Simulation summary

compound; case; theory; remark; site-projected s spin magnetisation (PAW sphere) [electrons]
amorphous InGaZnO4 generated with a cooling rate of 270 K/ps; "H atom (neighbours Zn at 1.71 Å (which has 3 O), Zn at 1.85 Å (4 O); nearest O at 2.50 and 2.57 Å) with the most spin in its sphere at interstitial H (charge 0; as H on metal; nearest metals Zn at 1.7 Å, Zn at 1.9 Å, In at 2.7 Å, Ga at 2.9 Å and Ga at 3.1 Å)"; LAK on r2SCAN geometries; "a learned potential made the glass; the structure isn't a minimum in HSE06; this form is never the stable one in HSE06"; 0.159